Simulation summary

With r2SCAN meta-GGA, we obtain for an O atom (bonded to 2 In, 1 Ga and 1 Zn; to 1 In, 1 Ga and 1 Zn without the defect; 2.49 Å from the defect) at interstitial H (charge -1; as H on metal; nearest metals Ga at 1.6 Å, Zn at 2.0 Å, Zn at 2.4 Å, Ga at 3.1 Å and Zn at 3.1 Å) in a-InGaZnO<sub>4</sub> cooled at a rate of 3 × 10¹² K/s (remark: such values missed their lab check; a learned potential made the glass; usually not the lowest form at this charge) a ¹⁷O NMR quadrupolar coupling parameter C_Q of 1.70 MHz and an electric-field-gradient (EFG) asymmetry η of 0.64.